Compound & Symmetry & System & Functional & Remark & Result \\
\hline
HfSi$_{2}$CGe$_{2}$ & Cm, monoclinic & - & GGA-PBE & doubtful & density of states within about 0.2 eV of the Fermi energy 0.353 states/eV per atom \\
RuCuAl2 & Cmme & +2.4% uniaxial strain along [100], other dimensions held & WC & - & density of states within about 0.2 eV of the Fermi energy 0.519 states/eV per atom \\
Nb4C2PS & P-6m2 & -1.2% biaxial strain in the (0001) plane & GGA-PBE & - & density of states within about 0.2 eV of the Fermi energy 0.428 states/eV per atom; strain energy per atom 3.631 meV per atom; direction-averaged in-plane stress σ$_{ip}$ (positive for tension) -3.447 GPa \\
Ca$_{2}$P & R-3m, rhombohedral & -1.5% biaxial strain in the (0001) plane, other dimensions held & PBE+D3(BJ) & - & density of states within about 0.2 eV of the Fermi energy 0.663 states/eV per atom; Fermi velocity averaged over the Fermi surface 2.835 10⁵ m/s; strain energy per atom 4.044 meV per atom; direction-averaged in-plane stress σ$_{ip}$ (positive for tension) -1.241 GPa \\
B2 PdAl & Pm-3m, cubic & - & GGA-PBEsol & doubtful: the run may have ended in a false, metastable or unconverged electronic or spin state & density of states within about 0.2 eV of the Fermi energy 0.474 states/eV per atom; Fermi velocity averaged over the Fermi surface 5.848 10⁵ m/s \\
ZnB4Ge & Pmmm & at 3 GPa & r²SCAN & - & density of states within about 0.2 eV of the Fermi energy 0.193 states/eV per atom \\
CuNi$_{3}$Zn$_{4}$ & I4/mmm, tetragonal & - & LAK & - & density of states within about 0.2 eV of the Fermi energy 0.325 states/eV per atom \\
TaWS$_{2}$Se$_{2}$ & P-6m2, hexagonal & -0.8% uniaxial strain along [11-20] & PBE+D3(BJ) & - & density of states within about 0.2 eV of the Fermi energy 0.451 states/eV per atom \\